According to PET-MAD, a (100)-oriented surface of Ga2Co (P4/mmm) has a machine learning force field (MLFF) energy of nondissociative H2 adsorption at MLFF-relaxed geometries of -0.11 eV.
According to PET-MAD, a (010)-oriented surface of PtZn34HgTe36 (Pmm2) has a machine learning force field (MLFF) energy of nondissociative H2 adsorption at MLFF-relaxed geometries of -0.06 eV.
At the PET-MAD level, a (001)-oriented surface of AuW2Ti (P4/nmm) shows a machine learning force field (MLFF) energy of nondissociative H2 adsorption at MLFF-relaxed geometries of -0.06 eV.
At the PET-MAD level, a (0001)-oriented surface of Zr2NS (P6_3/mmc) shows a machine learning force field (MLFF) energy of nondissociative H2 adsorption at MLFF-relaxed geometries of -0.17 eV.
According to PET-MAD, a (10-1)-oriented surface of MnBa2O3 (C2/c) has a machine learning force field (MLFF) energy of nondissociative H2 adsorption at MLFF-relaxed geometries of -0.63 eV.
According to PET-MAD, a (110)-oriented surface of Heusler SnMnNi2 has a machine learning force field (MLFF) energy of nondissociative H2 adsorption at MLFF-relaxed geometries of -0.94 eV.
According to PET-MAD, the (001) surface of Na2Ti5O10 (Cmcm) has a machine learning force field (MLFF) energy of nondissociative H2 adsorption at MLFF-relaxed geometries of -0.14 eV.
At the PET-MAD level, the (001) surface of ScTiN2 (P4/nmm) shows a machine learning force field (MLFF) energy of nondissociative H2 adsorption at MLFF-relaxed geometries of -0.11 eV.